compound; space group; case; theory; magnetic moment [μB per atom]
Rb2NiCl5(100) surface; I4mm; thickness t = 10.5 Å; r²SCAN; 0.12
CsRbIrClBr5; Imm2; -; r²SCAN; 0.11
Co8Pt; I4/mmm; -; r²SCAN; 1.72
Mn3Ga2Al; Cmmm; -; WC; 1.24
VOF2; Imm2; two-dimensional (2D) nanosheet, N = 3 layers; BEEF-vdW; 0.25
perovskite ScVO3(001) surface; -; thickness t = 10.0 Å; r2SCAN+rVV10; 0.40
Ti3Ga; -; (111) film, about 9 Å thick, with Au for the outermost Ga; PBEsol; 0.14
ordered NiZr0.875Ti0.125; I4/mmm; -; PBEsol; 0.08
Ca2MnBiO6; C2/m; -; PBEsol; 0.27
WRhNi6; I4/mmm; -; PBEsol; 0.11
Y2NiF8; C2/m; (110) surface, 16.5 Å film; LDA; 0.18
EuPd3; -; (111)-oriented film, with a thickness of about 7 Å; r²SCAN; 1.63
CrAl8(001) surface; I4/mmm; thickness t = 7.8 Å; LDA; 0.32
Rh6CoPt2; -; (100) film, about 11 Å thick (on the ordered crystal's own axes), with Cu for the outermost Rh; HISS; 0.75
MgYCo4; F-43m; -; r2SCAN-L; 0.80
MnAg2Au6Cu2; C2/m; -; r²SCAN; 0.40